Calculated properties

Mg6O5Se in C2/m | hybrid DFT (HSE06) | avg. NN distance at the O site (6 neighbors): 2.201 Å